When Au2CdGeTe4 [Pmm2] is calculated with LDA (remark: doubtful: it includes the strain energy of another functional's geometry), the energy relative to the ordered I-42m structure is 18.03 meV per atom.